{"formula": "Sr2Rh4InAs3", "sg": "P-4m2, no. 115", "xc": "r2SCAN", "hyperbolic spectral bandwidth Δ(ħω) [eV]": 0.00, "average interband ε₂ between 800 and 2500 nm": 36}
{"formula": "Cs2KErF6", "sg": "I4/m", "xc": "HSE06", "remark": "4f levels left out", "calculated smallest valence-to-conduction band separation at the same k-point [eV]": 8.84}
{"formula": "indium sulfide (In2S3)", "sg": "C2/m, no. 12", "xc": "r2SCAN", "elastic stiffness C44 [GPa]": 13.6, "elastic stiffness C55 [GPa]": 22.2, "elastic stiffness C66 [GPa]": 33.7, "elastic stiffness C15 [GPa]": -5.0, "elastic stiffness C25 [GPa]": 6.5, "elastic stiffness C35 [GPa]": 1.4}
{"formula": "CaLaIrPd", "sg": "F-43m", "xc": "r2SCAN", "R(450 nm) [%]": 49, "R(550 nm) [%]": 53, "R(633 nm) [%]": 57, "R(650 nm) [%]": 57}
{"formula": "lithium dysprosium tetraphosphate (LiDyP4O12)", "sg": "C2/c, no. 15", "xc": "r²SCAN shifted to the HSE06 gap", "n(0)": 1.61, "clamped-ion dielectric permittivity ε(∞)": 2.58, "index of refraction n for 589 nm light": 1.62, "birefringence in the long-wavelength limit": 0.028, "birefringence at a wavelength of 589 nm": 0.029, "Abbe number": 82}
{"formula": "Sc6Ni5Pt", "sg": "Cmmm, no. 65", "xc": "r2SCAN", "calculated Eg^SOC [eV]": 0.00}
{"formula": "Mg2ZnInGa", "sg": "P21/m", "xc": "r2SCAN", "Ga 4s orbital occupancy per atom": 1.6, "mean energy of the filled gallium 4s states measured from the Fermi level [eV]": -6.14, "Ga 4p orbital occupancy per atom": 3.2, "mean energy of the filled gallium 4p states measured from the Fermi level [eV]": -2.84}
{"formula": "La2NiCu3Sn4", "sg": "P-4m2", "xc": "r2SCAN", "enthalpy of formation [eV per atom]": -0.51}
{"formula": "K2CdPdF6", "sg": "Fm-3m", "xc": "r2SCAN", "electron effective mass m* [m₀]": 1.90}
{"formula": "Ca2AgSi2", "sg": "C2/m, no. 12", "xc": "r2SCAN", "absorption cross section per particle volume (C_abs/V) for a small sphere immersed in water, 400 to 700 nm [μm²/μm³]": 12, "absorption cross section per particle volume (C_abs/V) for a small sphere immersed in water, 700 to 1350 nm [μm²/μm³]": 6.8}
{"formula": "YB", "sg": "Pnma, no. 62", "xc": "r2SCAN", "first-neighbor distance r(B–B) [Å]": 1.71, "nearest-neighbour Y–B distance [Å]": 2.59}
{"formula": "YAl7N8", "sg": "Cm, no. 8", "xc": "r2SCAN", "elastic stiffness C44 [GPa]": 89.1, "elastic stiffness C55 [GPa]": 93.5, "elastic stiffness C66 [GPa]": 93.6, "elastic stiffness C15 [GPa]": -2.2, "elastic stiffness C25 [GPa]": 13.2, "elastic stiffness C35 [GPa]": 4.5}
{"formula": "Mg2Rh5GeB2", "sg": "P4/mbm, no. 127", "xc": "r2SCAN", "B 2p orbital occupancy per atom": 2.5, "mean energy of the filled boron 2p states measured from the Fermi level [eV]": -4.83}
{"formula": "KPbCl3", "sg": "Cmcm, no. 63", "xc": "r²SCAN+rVV10", "electron DOS mass mde [m₀]": 0.86, "Nc at 300 K [cm^-3]": 2e+19, "splitting between the lowest and second-lowest conduction bands [eV]": 0.04, "effective hole mass [m₀]": 0.99, "hole DOS effective mass [m₀]": 1.6, "effective density of states at the valence band edge at 300 K [cm^-3]": 4.9e+19}
{"formula": "Cs2Pd3USe6", "sg": "Fmmm", "xc": "r²SCAN+rVV10", "Cs 5p orbital occupancy per atom": 6.0, "centre of gravity of the occupied Cs 5p states with respect to the top of the valence band [eV]": -8.70, "Pd 4d orbital occupancy per atom": 9.0, "centre of gravity of the occupied Pd 4d states with respect to the top of the valence band [eV]": -2.94, "U 6d orbital occupancy per atom": 2.5, "U 5f orbital occupancy per atom": 2.8}
{"formula": "Ca2Ag3Zn5", "sg": "P-4m2, no. 115", "xc": "r2SCAN", "first-neighbor distance r(Zn–Zn) [Å]": 2.55, "nearest-neighbour Ag–Zn distance [Å]": 2.58, "first-neighbor distance r(Ag–Ag) [Å]": 2.74, "nearest-neighbour Ca–Zn distance [Å]": 3.13}